Simulation summary

| crystal | symmetry | system | theory | remark | result |
|---|---|---|---|---|---|
| AlN | P63mc | ordered alloy with Sc on 1 of 8 Al sites, wurtzite structure, neutral Al7ScN8 cell of symmetry P3m1, in tension along [0001], other stresses relaxed | r2SCAN | - | distance between the Al-N neighbours that the load stretches most (at 0% tensile strain) 1.920 Å; distance between the Al-N neighbours that the load stretches most (at 1% tensile strain) 1.930 Å; distance between the Al-N neighbours that the load stretches most (at 2.5% tensile strain) 1.947 Å; distance between the Al-N neighbours that the load stretches most (at 5% tensile strain) 1.982 Å; distance between the Al-N neighbours that the load stretches most (at 7.5% tensile strain) 2.026 Å; distance between the Al-N neighbours that the load stretches most (at 10% tensile strain) 2.083 Å |
| gaseous MgCp2(CO) | - | - | PBE0-D3(BJ) | - | dipole moment 0.42 D; HOMO energy -6.42 eV; computed HOMO-LUMO gap 6.09 eV; zero-point energy 454.7 kJ/mol; standard entropy at 298 K 504 J/(mol K); harmonic wavenumber of the strongest infrared band 797 cm-1 |
| surface reaction AlBr2_ads → AlBr_ads + Br_ads on single-crystal W(110) | - | - | harmonic transition-state theory on r2SCAN+rVV10//rev-vdW-DF2 | the same calculation in rev-vdW-DF2 missed its lab check on barriers; the barrier may be far too high, as the path may not begin at the reactant's lowest pose; the path may not begin at the reactant's pose; the saddle is mainly another motion than the bond's breaking | log10 of the backward rate constant in s⁻¹ (300 °C, per site at unit coverages) 4.5 |
| the gas-phase reaction Al(N(CH3)2)3 → Al(CH3NCH2)(N(CH3)2)2 + H | - | - | CCSD(T)//PBE0-D3(BJ) | not checked against measurements | reaction enthalpy at 298 K 378.9 kJ/mol |
| Mo(110) with half a monolayer of O adsorbed at three-fold hollows in a (2×1) pattern | - | Ru atom (bonded to 7 C) of intact adsorbed tricarbonyl(1,3-cyclohexadiene)ruthenium, adsorbed at an areal density of 0.89/nm² | r2SCAN+rVV10 | at best metastable, as a reacted form is lower | shortest bond length Ru-C 1.90 Å; longest bond length Ru-C 2.33 Å; height above the adsorbate-free surface's top heavy atom 1.7 Å |
| CHCHCHCHCHCH adsorbed on the Co(0001) surface | - | - | rev-vdW-DF2 | this method missed its lab check | formation energy (against CH4(g) and H2(g)) 5.29 eV |
| Ti(NMe2)4 adsorbed on Ru(0001), with a full layer of H in fcc hollows | - | molecularly adsorbed at 0.99 per nm² | r2SCAN+rVV10 | at best metastable, as a reacted form is lower in r2SCAN+rVV10 | shortest nonbonded distance from adsorbate H to surface Ru 2.90 Å; largest change in Ti-N bond length on adsorption 0.029 Å |
| Al0.75Sc0.25N (wurtzite), Ti content 18.8% of cation sites, compensating cation vacancies 6.25% of cation sites | - | relaxed lattice parameters and positions (zero stress), one Al24Sc12Ti9N48 SQS, no configurational averaging | r2SCAN+rVV10 | - | mean Born effective charge of Al (perpendicular to c) 2.74 e; mean Born effective charge of Al (along c) 2.92 e; mean Born effective charge of Ti (perpendicular to c) 3.85 e; mean Born effective charge of Ti (along c) 4.17 e; mean Born effective charge of Sc (perpendicular to c) 3.15 e; mean Born effective charge of Sc (along c) 3.59 e |
| [Si(C3H2O4)(OH)3]- (solvent: water) | - | trigonal bipyramidal, singlet, ligand bound by 2 carboxyl O; ligand, in any protonation state: malonate | B3LYP-D4/C-PCM with no outer waters | - | shortest bond length from Si to the ligand's carboxyl O 1.731 Å; longest bond length from Si to the ligand's carboxyl O 1.875 Å; shortest bond length from Si to hydroxide 1.668 Å; longest bond length from Si to hydroxide 1.714 Å |
| interstitial H in loosely packed, low-density amorphous InGaZnO4 (5.53 g/cm³) | - | - | HISS | a learned potential made the glass; the activation energy is too high, to judge by measurements | standard deviation over samples of the long-range migration barrier from the deepest site (charge +1) 0.17 eV |
| cubic gold (Au) | Fm-3m, No. 225 | isolated 3.06 nm thick (110) slab, 21 monolayers | r2SCAN | not checked against measurements | excess energy over the bulk crystal (0 K) 0.077 eV/atom; excess energy per nominal surface area (0 K) 1.08 J/m² |
| single Cl atom inserted into amorphous Ta4N5 | - | in one cell, at the highest saddle of the easiest endless path, with nearby atoms Ta 2.47, N 2.53, N 2.55, Ta 2.55, N 2.58, Ta 2.60, Ta 2.78, N 2.81, Ta 2.81, Ta 2.96 Å away | r2SCAN | a learned potential made the glass; no mode is imaginary here, as the unstable one also moves the host | vibrational frequency of Cl in the fixed host (lowest of three modes) 164 cm⁻¹; vibrational frequency of Cl in the fixed host (middle of three modes) 318 cm⁻¹; vibrational frequency of Cl in the fixed host (highest of three modes) 347 cm⁻¹ |
| aqueous hydrolysis of the Si-N bond of Si(NHSiH3)2(OH)-NHSiH3 (Si3N4 cluster model) assisted by ethylenediamine (EDA) | - | plus 3 explicit H2O, etchant conc. 1 M, proceeding associatively | ωB97M-V/C-PCM//B3LYP-D4 | this method missed its lab check; the change with temperature is unreliable; ωB97M-V's Si-N barriers are far below those from measured etch rates | log10 of the Eyring rate per bond in s⁻¹ (80 °C, 1 mol/L of etchant) 1.0 |
| Si(100)-(2×1), with one H on each dimer atom | - | C atom (in C8H11O2Si; bonded to 3 H and O; one of 2 alike) of the adsorbed product of the step Si-H* + SiPh(OMe)3 → Si-SiPh(OMe)2* + MeOH, coverage 0.85 per nm² | r2SCAN ΔSCF on r2SCAN+rVV10 geometries | its lab check passed, but had no case like this; the product may have lower forms | core-level C 1s binding energy (from the vacuum level of the adsorbate-free surface, calibrated to one measured line) 291.19 eV |
| β-Si3N4 (0001) surface without adsorbates | - | surface Si atom (bonded to 3 N, and to Cl of the adsorbate; 0.3 Å below the adsorbate-free surface's top heavy atom) beside intact adsorbed HCl, adsorbed at an areal density of 0.67/nm² | r2SCAN ΔSCF on r2SCAN+rVV10 geometries | its lab check passed, but had no case like this; the surface is metastable, as it has a lower form; at best metastable, as a reacted form is lower | core-level Si 2p3/2 binding energy (from the vacuum level of the adsorbate-free surface, calibrated to one measured line) 107.32 eV; core-level Si 2p3/2 binding-energy shift (relative to the substrate's own line) 0.51 eV; initial-state part of the Si 2p3/2 shift (relative to the substrate's own line) 0.53 eV; final-state (screening) part of the Si 2p3/2 shift (relative to the substrate's own line) -0.02 eV |
| YPd | Cmcm | - | TASK | not checked against measurements | product ρλ of resistivity and mean free path (constant mean free path, along a) 11.9 ×10⁻¹⁶ Ω m²; product ρλ of resistivity and mean free path (constant mean free path, along b) 22.7 ×10⁻¹⁶ Ω m²; product ρλ of resistivity and mean free path (constant mean free path, along c) 8.69 ×10⁻¹⁶ Ω m²; product ρλ of resistivity and mean free path (constant mean free path, averaged over directions) 12.3 ×10⁻¹⁶ Ω m² |
| amorphous indium gallium zinc oxide with an atomic ratio of In:Ga:Zn = 1:1:4 | - | Ga atom (with a share of the trapped electrons; neighbours O at 1.98, 2.04, 2.06 and 2.09 Å; nearest metal Zn at 2.57 Å; 1.59 Å from the defect) at an O vacancy (charge 0; the missing O was bonded to 1 In, 1 Ga and 2 Zn; nearest metals Ga at 1.6 Å, Zn at 1.7 Å, In at 2.4 Å, Zn at 2.6 Å and Zn at 3.3 Å) | r2SCAN ΔSCF | not checked against measurements; a learned potential made the glass | core-level Ga 2p binding-energy shift (relative to its element's mean in the defect-free film) -0.26 eV |
| the aqueous cleavage of the Si-Si bond of SiH(OH)-SiH2 in the ring SiH(OH)(SiH2)3 (a cluster model of amorphous silicon) by F⁻ | - | 3 further explicit waters, etchant at 1 mol/L, associative path | PBE0-D3(BJ)/SMD//B3LYP-D4 | this method missed its lab check | Gibbs energy of the reactant complex relative to the separated reactants (25 °C) 16.9 kJ/mol; Gibbs energy of the first transition state relative to the separated reactants (Si-F forms, 25 °C) 41.8 kJ/mol; Gibbs energy of the first intermediate relative to the separated reactants (adduct, 25 °C) 22.4 kJ/mol; Gibbs energy of the second intermediate relative to the separated reactants (with the bond broken and a new group on the center, 25 °C) -3.8 kJ/mol; Gibbs energy of the third transition state relative to the separated reactants (H transfer, 25 °C) 8.1 kJ/mol; Gibbs energy of the product complex relative to the separated reactants (25 °C) -87.8 kJ/mol |
| a-SiO2 slab with 4.1 surface OH per nm² | - | tricarbonyl(trimethylenemethane)ruthenium adsorbed on a full inhibitor layer of butylphosphonic acid (bound by BuPO3H2 + OH* → PC4H10O3* + H2O; 3.4 per nm²), 1.45 nm² supercell, gas pressure 10 Pa | transition-state theory on ωB97M-V//r2SCAN+rVV10 | not checked against measurements; one patch of a glass that a learned potential made; the slab has a lower form; with estimated vibrations | log10 of the equilibrium fractional coverage by the intact molecule, ignoring reactions (250 °C) -7.5 |
| 4H-silicon carbide | - | Rh at the Si position (RhSi), 4H phase, defect on the Si h site, charge state +1, without free-carrier scattering, orientationally averaged | PBEsol (partly with r2SCAN force constants) + T-matrix and Boltzmann transport | the same calculation in r2SCAN missed its lab check on dopants that give free carriers; the defect's scattering is probably a little low; from a small supercell, whose images affect the defect strongly | threshold defect concentration (lowering the lattice thermal conductivity at 300 K by 10%) 1.1e+18 cm⁻³; threshold defect concentration (lowering the lattice thermal conductivity at 300 K by 50%) 4.5e+19 cm⁻³ |
| bare TiN(100) | - | reaction Mo(NtBu)2(NMe2)2 → Mo(NtBu)2(NMe2)* + NMe2* (Mo(NtBu)2(NMe2)2 = bis(tert-butylimido)bis(dimethylamido)molybdenum) at a full inhibitor layer of butanal (bound by butanal → C4H7O* + ½ H2; 5.6 per nm²), 1.78 nm² cell | r2SCAN+rVV10 | not checked against measurements; from a constrained structure, not a true saddle; its electronic state is in doubt; the inhibitors move aside, over an unknown barrier | activation barrier (from the adsorbed state) 4.49 eV |
| clean (110) surface of RuAl | - | O atom (in O3Ru; bonded to Ru, and to 2 Al and Ru of the surface) of reacted RuO4 (split into O2Ru (on Al and Ru) and 2 × O (on Al and Ru)), adsorbed at an areal density of 1.00/nm² | PBEsol ΔSCF on r2SCAN+rVV10 geometries | not checked against measurements; other products may be lower | core-level O 1s binding-energy shift (relative to O bonded to Ru in gaseous RuO4, after adding the adsorbate-free surface's work function) -4.47 eV |
| slab of GaN with Si3N4-covered polar faces | - | N atom (bonded to 3 Si at 1.72 to 1.80 Å; 3.0 Å from the defect's centre; 4.2 Å into the amorphous Si3N4 from the interface at the Ga face (0001) of GaN) at an N vacancy (charge -1; 5.1 Å into the amorphous Si3N4 from the interface at the Ga face (0001) of GaN) in a stack | PBEsol ΔSCF on HSE06 geometries | atoms' shifts narrowly missed their lab check; one small model of the interface; includes a wider rearrangement of the stack | core-level N 1s binding-energy shift (relative to the same atom without the defect) -0.87 eV; initial-state part of the N 1s shift (relative to the same atom without the defect) -0.52 eV; final-state (screening) part of the N 1s shift (relative to the same atom without the defect) -0.35 eV |
| CCH2CH2CCCH2CHC(ads) → CCH2CH2C(ads) + CCH2CHC(ads) on O-covered Ir(211), initial O coverage 3.7 atoms nm⁻² | - | periodic surface cell of 1.09 square nanometres | rev-vdW-DF2 | this method missed its lab check on clean surfaces' barriers | reverse activation barrier from the separately adsorbed products 1.44 eV; energy of the transition state less that on the clean surface, both relative to the gas 1.08 eV |